DFT (LDA) run on CuPd3Fe (space group #63), (001) face, film thickness 7.7 Å finished: mean density of states in a window of roughly ±0.2 eV centred on EF = 0.847 states/eV per atom, degree of spin polarisation around EF = -61.94 %, maximum site-projected spin moment = 3.181 Bohr magnetons
hybrid DFT (HSE06) run on CaBaLi2P2 (space group #164), strontium incorporated on the barium sublattice, 1/4 substitution finished: calculated largest Eg near the Fermi energy = 1.433 eV, calculated occupied-unoccupied gap = 1.433 eV
WC run on Rh2MoW (space group #25), neutral tungsten vacancy, simulation box of 32 atoms finished: mean density of states in a window of roughly ±0.4 eV centred on EF = 0.861 states/eV per atom
MACE-MPA-0 (machine-learned potential) run on YInCu2Sn2S6 (space group C2) finished: incompressibility = 30 GPa
optPBE-vdW run on La2Ni4InGa3 (space group P-4m2) finished: mean density of states in a window of roughly ±0.4 eV centred on EF = 0.764 states/eV per atom
DFT (PBEsol) run on Mg4TeSeS10 (space group #2) finished: formation energy = -0.57 eV/atom
HSEsol run on Sn3CuAu3 (space group #148) finished: mean density of states in a window of roughly ±0.4 eV centred on EF = 0.280 states/eV per atom
DFT (PBEsol) run on Ti4InSnC2 (space group P-6m2), (11-20) surface, 4.7 Å film finished: surface energy σ = 2.34 J/m²
SevenNet-0 (machine-learned potential) run on PtCs2F4Cl2 (space group #139), (100) face, film thickness 7.0 Å finished: surface energy σ = 0.13 J/m²
rMS-RPBEl run on K2CdSbH (space group P21/m), (100) surface, 14.1 Å film (remark: doubtful: it includes the strain energy of another functional's geometry) finished: surface energy σ = 0.09 J/m²
DFT (PBEsol) run on FeV3 (space group #223), aluminum incorporated on the iron sublattice, 1/8 substitution finished: energy of substitution = 0.27 eV
DFT (r2SCAN) run on Y8Sb3Te4 (space group C2/m), As substituting for Sb (site 1 of 2), 1 in 6 finished: energy of substitution = -0.96 eV
hybrid DFT (HSE06) run on CuSrP (space group #187) finished: calculated energy gap = 0.00 eV
DFT (r2SCAN) run on Ir11PdTa4 (space group #123), intermediate defect pair finished: mean density of states in a window of roughly ±0.4 eV centred on EF = 0.364 states/eV per atom
HISS run on SnCu2SSe2 (space group #36) finished: calculated lowest direct band-gap energy E_dir = 0.816 eV, harmonic mean of the directional hole effective masses = 0.344 m_0
r²SCAN+SOC run on BiFr2F6 (space group #164), (10-10) face, film thickness 11.4 Å (remark: doubtful: it includes the strain energy of another functional's geometry) finished: surface energy σ = 0.17 J/m²
TM run on Sr2Li4AsPH2 (space group #38) finished: formation energy = -0.81 eV/atom
HISS run on CoC4N2H8O4 (space group #12), 2D sheet, 2-layer-thick film finished: E_vac − E_VBM = 7.10 eV
hybrid DFT (HSE06) run on Sc4AuGa3 (space group P4/mmm), Pt substituting for Au, 1 in 4 finished: energy of substitution = -1.17 eV
HSEsol run on HfCrCN (space group #8), neutral chromium vacancy, simulation box of 32 atoms (remark: doubtful: the moment doesn't fit the electron count, so bands are partly filled on this k-mesh) finished: calculated occupied-unoccupied gap = 0.000 eV, total spin magnetic moment of the cell = 5.5 Bohr magnetons, maximum site-projected spin moment = 2.720 Bohr magnetons
DFT (PBEsol) run on AlTi8C4 (space group #87), neutral titanium vacancy (site 1 of 2), 26-atom supercell, referenced to the pure elements finished: defect formation enthalpy ΔHf = 4.66 eV
DFT (PBEsol) run on Ni6Pt3CuCo4 (space group #1) finished: calculated density = 12.66 g/cc, nearest-neighbor distance averaged over all atoms = 2.484 Å, lattice parameter a = 4.401 Å, lattice parameter b = 6.697 Å, c lattice constant = 6.714 Å, mean separation ⟨d⟩ between platinum and its 12 closest neighbors = 2.554 Å
r²SCAN+SOC run on Rh5NbSi (space group #123) finished: mean density of states in a window of roughly ±0.4 eV centred on EF = 0.682 states/eV per atom
DFT (r2SCAN) run on Bi2Ag2Sr (space group #129) finished: mean atomic volume = 28.4 A^3/atom
DFT (r2SCAN) run on Rh6VTi5 (space group #71), (001) face, film thickness 12.1 Å finished: surface energy σ = 2.31 J/m²
PET-OMAD-S (machine-learned potential) run on BiSn2Ag12Sb (space group #139) finished: formation energy = 0.00 eV/atom
PBEsol+DMFT run on CoIrTiSc (space group #216), tungsten incorporated on the titanium sublattice, 1/8 substitution finished: largest lasting magnetic moment of any d shell in the paramagnetic regime = 0.741 Bohr magnetons, max. instantaneous d moment = 1.595 Bohr magnetons
DFT (r2SCAN) run on Ta2WGe3Si3 (space group C2) finished: mean density of states in a window of roughly ±0.4 eV centred on EF = 0.274 states/eV per atom
DFT (PBEsol) run on PdRh5Se8 (space group #22), iodine incorporated on the selenium sublattice (next to 1 Pd and 3 Rh), 1/16 substitution finished: lattice parameter a = 10.30 Å, lattice parameter b = 10.30 Å, c lattice constant = 10.33 Å, average distance from the impurity site to the 4 nearest atoms = 2.603 Å, relative change in volume per atom = 1.519 %
DFT (PBEsol) run on D0a Ni3Nb, (001) face, film thickness 4.5 Å finished: mean density of states in a window of roughly ±0.2 eV centred on EF = 0.932 states/eV per atom
optB88-vdW run on TaS2 (space group #166), oxygen incorporated on the sulfur sublattice, 5.56% O-doped (remark: doubtful: a reported test of magnetic order or of stability may not show what is said of it) finished: mean density of states in a window of roughly ±0.4 eV centred on EF = 0.388 states/eV per atom
r²SCAN+rVV10 run on CdIn2GeO6 (space group R3), neutral In-on-Ge antisite, 40-atom cell, from the pure elements (remark: doubtful: it includes the strain energy of another functional's geometry) finished: defect formation enthalpy ΔHf = 2.34 eV